{"compound": "InGaZnO4", "space_group": "P2/m", "system": "Tc on Ga's site, Ga and Zn ordered in rows, charge +1, spin 3/2, about Cs symmetry, nucleus: In with 6 O at 2.13 to 2.23 Å, 3.66 Å from the atom with the most spin, mean of 2 alike", "method": "DD-PBE0 on HSE06 geometries", "remark": "the sign means little, as η is near 1", "indium-115 quadrupole coupling constant eQV_zz/h [MHz]": 158}
{"compound": "the transition state of the gas-phase ligand exchange CoCl2 + Si2H6 → CoHCl + SiH3SiH2Cl", "system": "quartet path", "method": "ωB97X-D3(BJ)", "unsigned imaginary frequency νi [cm-1]": 228, "r(Co-Si) for the shorter additional inter-reactant bond [Å]": 2.65, "Mayer BO (Co-Si, shorter additional reactant–reactant bond)": 0.28, "Co–Si bond length for the longer additional bond between the two reactants [Å]": 2.70, "Co–Si Mayer bond order (longer extra bond linking the reactants)": 0.27, "r(Co–H) for the extra bond linking the two reactants [Å]": 1.86}
{"compound": "interphase-boundary diffusion of Pt along coincidence-matched Rh(111)/O-terminated α-quartz SiO₂(0001)", "system": "13:4 coincidence cell, rotation angle 13.9°, SiO₂ strained by -1.5% and -1.5%", "method": "r²SCAN", "remark": "this method missed its lab check; an idealized interface", "ΔE_sub of Pt relative to the most stable Pt state there [eV]": 0.00, "relative energy of the substitutional Pt–vacancy pair on Rh sites, referenced to the most stable Pt state there [eV]": 0.35, "E(Pt interstitial or interstitialcy) − E(most stable Pt state there) [eV]": 0.76}
{"compound": "HI on CO-precovered Mo(110) (12.5 CO/nm²)", "system": "slab area 1.12 × 10⁻¹⁴ cm² per cell", "method": "rev-vdW-DF2", "remark": "this method missed its lab check on clean surfaces; an adsorbed state may be short-lived; it binds differently on the clean surface", "coverage-induced change in adsorption energy from the clean surface (positive if weaker) [eV]": 0.77}
{"compound": "reaction Zr(N(CH3)2)3(Cp)* + H* → Zr(N(CH3)2)2(Cp)* + HN(CH3)2* on Al-terminated D023-ZrAl3(110)", "method": "harmonic transition-state theory on rev-vdW-DF2", "remark": "this method missed its lab check on barriers; the saddle is only one stage's, and another may be higher; DFT didn't follow the whole path", "log₁₀(k1/s⁻¹), forward step, per site with θ = 1 for each adsorbed reactant, T = 200 °C": 1.4, "log₁₀(k1/s⁻¹), forward step, per site with θ = 1 for each adsorbed reactant, T = 300 °C": 3.4, "log₁₀(k1/s⁻¹), forward step, per site with θ = 1 for each adsorbed reactant, T = 400 °C": 4.8, "log10 of the reverse reaction rate per site in s⁻¹ at unit coverages and 300 °C": -7.4}
{"compound": "alpha-quartz SiO₂", "system": "Naᵢ-Ge_Si, total magnetic moment 0 μB for q = +1 and 1 μB for q = 0, metastable configuration at q = +1", "method": "HISS", "remark": "one charge is never the lowest (negative U); one vibration describes it poorly; the carrier changes its orbital on the way; from an extrapolated curve; such barriers missed their lab check, and real ones can be far lower", "Marcus electron-capture barrier, q = +1 [eV]": 0.08, "hole capture barrier from Marcus theory (initial charge state 0) [eV]": 0.80}
{"compound": "dissociation of adsorbed SiH₃CH₃ into adsorbed CH₃ and SiH₃ on Si-terminated NiSi₂(111) with 9.5 preadsorbed Cl atoms per nm²", "system": "slab area 1.15 × 10⁻¹⁴ cm² per cell", "method": "harmonic transition-state theory on optB88-vdW//rev-vdW-DF2", "remark": "the same calculation in rev-vdW-DF2 missed its lab check on clean surfaces' barriers; the surface itself rearranges; the barrier may be too high, as the path starts above the reactants' lowest state; the layer rearranges into a higher form than its reference, and a lower one may exist", "log10 kf(200 °C) in s⁻¹": -21.4, "log10 kf(300 °C) in s⁻¹": -15.8, "log10 kf(400 °C) in s⁻¹": -11.9}
{"compound": "AuAl", "space_group": "P2₁/m", "system": "rearranged defect that replaces one Au with C, β = 92°", "method": "r²SCAN", "remark": "not checked against measurements; a lower pair with a displaced host atom isn't counted", "E_f − E_f,min for C sites, Au-rich limit bounded by zero native defect formation energy [eV]": 0.08, "E_f − E_f,min for C sites, Al-rich limit bounded by zero native defect formation energy [eV]": 0.08, "defect formation energy relative to the lowest-energy C site, with chemical potentials halfway between their extremes [eV]": 0.08}
{"compound": "hydrogen-terminated Si₀.₅Ge₀.₅(100) (2×1 reconstruction, one hydrogen atom at each end of every dimer)", "system": "loss peak (mostly the Ge-H stretch of GeH bonded to three Si) in the infrared difference spectrum (after less before, reacting groups only, field normal to the surface, 20 cm-1 line width) of the step Si-H* + Hf(NEtMe)4 → Si-Hf(NEtMe)3* + HNEtMe, computational cell 1.2 nm² in area", "method": "r2SCAN+rVV10", "remark": "one random arrangement of the alloy; the product may have lower forms", "harmonic frequency ω [cm-1]": 2067}
{"compound": "ZrSiO4", "space_group": "I41/amd", "system": "vacancy of Zr, net spin 1 μB at charge +1 and 0 μB at charge 0", "method": "HISS", "remark": "from an extrapolated curve; such barriers missed their lab check, and real ones can be far lower", "classical hole capture barrier at charge 0 from the configuration coordinate diagram [eV]": 0.00}
{"compound": "Rh", "space_group": "Fm-3m", "system": "free-standing 2.96 nm thick (110) film, 22 atomic layers, 300 K, current along [1-10]", "method": "RPBE on rescaled r2SCAN geometries", "remark": "not checked against measurements; functionals differ widely on its moments", "width-normalised ballistic conductance for a chemical potential shift of -0.2 eV [G₀/nm]": 61.8, "width-normalised ballistic conductance for a chemical potential shift of -0.1 eV [G₀/nm]": 63.6, "width-normalised ballistic conductance for a chemical potential shift of +0.1 eV [G₀/nm]": 67.7, "width-normalised ballistic conductance for a chemical potential shift of +0.2 eV [G₀/nm]": 71.4}
{"compound": "gas-phase insertion reaction of SiF₂ with VCl₄ giving V(SiClF₂)Cl₃", "method": "ωB97X-D3(BJ)", "d(V-Cl) for the reacting bond of reactant 1 [Å]": 2.12, "Mayer bond order (MBO) of the reactive V–Cl bond in the first reactant": 1.20, "q(V) (Hirshfeld, reactant 1) [e]": 0.34}
{"compound": "antiparallel (AP) bilayer with MgCl₂ above PtS₂ in the sliding transition from initial AbC AcB to final AbC BaC stacking", "system": "atomic planes listed from the bottom, A/B/C for anions, layers strained to share one in-plane unit cell", "method": "r2SCAN+rVV10", "remark": "not checked against measurements", "sliding energy barrier from AbC BaC stacking [meV per unit cell]": 12.11, "sliding barrier per area out of AbC BaC stacking [meV/Å^2]": 1.107, "sliding energy barrier from AbC AcB stacking [meV per unit cell]": 11.74, "interlayer shear strength τs out of AbC BaC stacking [MPa]": 266}
{"compound": "BAs (F-43m) with S on 3.12% of the As sites (1.1×10²¹ cm⁻³)", "system": "periodic array of neutral dopants, at the undoped r2SCAN lattice, no spin-orbit coupling", "method": "r²SCAN", "remark": "not checked against measurements", "energy shift of the top of the valence band on doping, with the cores of the host atoms lined up [eV]": -0.085, "valence-band-edge spectral weight after doping [%]": 98, "sulfur character of the valence band edge [%]": 1.1, "ΔE_CBM (doped minus undoped, host cores aligned) [eV]": -0.106, "Bloch character retained by the conduction band edge [%]": 96, "S share of the CB edge [%]": 5.8}
{"compound": "SrTiO₃ in the cubic Pm-3m structure with 12.5% of the Ti atoms replaced by Sn (2.1×10²¹ cm⁻³)", "system": "periodically doped with neutral impurities, r2SCAN cell parameters from before doping, excluding SOC", "method": "TASK on r2SCAN geometries", "remark": "the same calculation in HSE06 missed its lab check; forms that distort the whole host were lower", "computed doping-induced band gap change between the host-like band edges [eV]": 0.112}
{"compound": "substitutional C on an O site with added H near the amorphous HfO₂/amorphous InGaZnO₄ interface", "system": "6.7 Å from interface 1 on the amorphous InGaZnO₄ side", "method": "r²SCAN", "remark": "one site in one model; a metastable level in HSE06; the glass itself may hold the carrier; the passivant doesn't stay bonded at the defect; includes a wider rearrangement of the stack; the same calculation in HSE06 missed its lab check", "ε(+1/0) − E_VBM, a-InGaZnO₄ [eV]": 1.24}
{"compound": "AlN", "system": "Ca_Al-B_Al, charge +1, spin 1, about C1 symmetry, nucleus: Ca with 5 N at 2.18 to 2.92 Å, part of the defect, 2.92 Å from the atom with the most spin", "method": "r2SCAN on HSE06 geometries", "remark": "the isotropic part lacks core polarization", "⁴³Ca Fermi-contact hyperfine constant [MHz]": -5.38, "anisotropic ⁴³Ca hyperfine constant b (A∥ = a + 2b) [MHz]": -3.31}
{"compound": "hydroxylated (001) surface of anatase TiO₂ with 4.7 terminal OH groups per nm²", "system": "N atom (bonded to 2 C and Si) of intact adsorbed SiMe2(NMe2)2, areal coverage of 0.78 per square nanometer", "method": "r2SCAN+rVV10", "remark": "the real surface's full reconstruction is left out; at best metastable, as a reacted form is lower", "r(N-C) [Å]": 1.45, "r(N-Si) [Å]": 1.72, "vertical position with respect to the top non-H surface atom prior to adsorption [Å]": 3.6}
{"compound": "single Ti atom adsorbed at the B step edge (triangular microfacet) of Pd(111)", "method": "GGA-PBEsol", "remark": "the same calculation in r2SCAN+rVV10 missed its lab check on metal adatoms; the adatom is metastable, as it's lower once it enters or rearranges the surface; the program warned about an electronic state", "E_ads(step foot) relative to the gas-phase atom (negative = exothermic) [eV]": -7.810}
{"compound": "a shorted capacitor of polar (Pca21) Hf0.5Zr0.5O2 (001) on Ti-ended TiN(111) and under Ta(110)", "system": "8 cation planes thick, ordered alloy, rock-salt TiN and bcc Ta strained to fit the film, abrupt single-domain model, polarization counted from cubic fluorite, polarized away from the top interface", "method": "r2SCAN+rVV10", "remark": "not checked against measurements; the film became distorted at an interface", "E⊥ in the film (normal to the film plane, negative if opposing P) [MV/cm]": -3.7}
{"compound": "Si", "system": "S_Si-Pt_Si, charge 0, spin 1, about C3v symmetry, nucleus: S with 3 Si at 2.32 Å and 1 Pt at 2.42 Å, part of the defect, 2.42 Å from the atom with the most spin", "method": "DD-PBE0 on HSE06 geometries", "remark": "the ground state is unsure; sensitive to the k-mesh; rough, as it's sensitive to the k-mesh; the isotropic part lacks core polarization", "³³S Fermi contact hyperfine coupling [MHz]": -3.92, "anisotropic ³³S hyperfine parameter b (A∥ = a + 2b) [MHz]": -0.55}
{"compound": "monoclinic ZrO2", "space_group": "P21/c", "system": "Hf on Zr's site next to Ti on Zr's site, charge -1, spin 1/2, about C1 symmetry, nucleus: Ti with 7 O at 2.03 to 2.34 Å, part of the defect and with the most spin", "method": "DD-PBE0 on HSE06 geometries", "remark": "transition-metal guests' couplings missed their lab check; the orbital term is left out, and may be large", "A_dip(⁴⁷Ti) (A∥ = A_iso + 2A_dip) [MHz]": 16.3}
{"compound": "ZrC", "space_group": "Fm-3m", "system": "Mn migration by the vacancy mechanism, on C's site, paired with a vacancy of C", "method": "optB86b-vdW on r2SCAN geometries", "remark": "not checked against measurements; a lower path may be missing; activation energies built on it missed their lab check", "activation energy for migration in three dimensions [eV]": 2.18, "peak energy of the highest impurity–vacancy exchange step, measured from the most strongly bound impurity–vacancy pair [eV]": 2.18}
{"compound": "solid Al(C5H15N2Si)3 (C5H15N2Si has SMILES CN(C)[N-][Si](C)(C)C)", "system": "hypothetical P1̄ molecular crystal with 4 formula units in the primitive cell, packing taken from the In analog", "method": "rev-vdW-DF2", "mass density [g/cm³]": 1.090}